Computed values

Compound & Space group & System & Method & Remark & Result \\
\hline
beta-N4Si3 & - & Al_Si–Si_N, charge +2, C1 symmetry, local vibrational mode: the highest of 3, mostly of atoms other than the defect's Al, in a phonon gap & HSE06 at r2SCAN's lattice & its lab check passed, but had no case like this & vibrational frequency in the harmonic approximation 819 cm⁻¹ \\
diamond cubic Si & Fd-3m & H_i, charge -1, C3v symmetry, local vibrational mode: the highest of 2, mainly a stretch of Si-H & PBEsol at r2SCAN's lattice & may depend on the cell's size and k-points; rough, as the stretch pulls hard on its neighbours & vibrational frequency in the harmonic approximation 927 cm⁻¹ \\
α-cristobalite SiO2(101) with 4.9 single silanols per nm² & - & band of the rock of CH3 bonded to N (the 3rd highest in wavenumber of 5 such; 2 modes per cell) at the reacting site after the step O-H* + SiMe2(NMe2)2 → O-SiMe(NMe2)2* + CH4, 1.6 nm² cell & GGA-PBEsol & such values missed their lab check in r2SCAN+rVV10; the product may have lower forms & intensity-weighted mean harmonic frequency 1134 cm⁻¹ \\
Ge(100)-(2×1)-H phase with all dimers doubly occupied as H–Ge–Ge–H & - & band of the rock of CH3 bonded to C (mixed with the rock of CH2 bonded to C and N; the 3rd highest in wavenumber of 4 such; one mode per cell) at the reacting site after the step Ge-H* + Hf(NEtMe)4 → Ge-Hf(NEtMe)3* + HNEtMe, cell covering 1.3 square nanometres & GGA-PBEsol & the product may have lower forms & vibrational frequency in the harmonic approximation 762 cm⁻¹ \\
baddeleyite-type HfO2 & - & Si_Hf–Li_i, charge -1, C1 symmetry, local vibrational mode: the only one, mainly a stretch of O-Si & r²SCAN & its lab check passed, but had no case like this; may lie within the host's longitudinal optical band & vibrational frequency in the harmonic approximation 844 cm⁻¹; wavenumber ν̃ in the harmonic approximation (Si-30 replacing Si-28 on the defect's Si site) 839 cm⁻¹ \\
4H-CSi & - & V_C–H_i, 4H polytype, charge -1, C1 symmetry, local vibrational mode: the 2nd highest of 2, a bend or wag of H across its bonds to Si and Si & HSE06 at r2SCAN's lattice & - & harmonic mode frequency ω at a supercell size of 96 sites 1095 cm⁻¹ \\
zincblende AsGa & F-43m & As_Ga–Be_Ga, charge -1, Cs symmetry, local vibrational mode: the highest of 3 & HSE06 at r2SCAN's lattice & - & harmonic mode frequency ω (64-site supercell, Brillouin zone sampled at one point) 470 cm⁻¹ \\
wurtzite GaN & P63mc & Mn_Ga–H_i, charge +1, Cs symmetry, local vibrational mode: the 3rd highest of 4 & r²SCAN & may lie within the host's longitudinal optical band & vibrational frequency in the harmonic approximation 766 cm⁻¹ \\
hydroxylated α-Al2O3(0001) surface with 15.3 bridging OH groups per nm² & - & band of the antisymmetric C-H stretch of CH3 bonded to Si (6 modes per cell) at the reacting site after the step O-H* + SiMe3(NMe2) → O-SiMe3* + HNMe2, cell covering 1.4 square nanometres & r2SCAN+rVV10 & such values missed their lab check in r2SCAN+rVV10; the product may have lower forms & intensity-weighted mean harmonic frequency 3087 cm⁻¹; anharmonic wavenumber ν̃_anh (Morse approximation) 2958 cm⁻¹; ω_harm (D in place of H) 2283 cm⁻¹ \\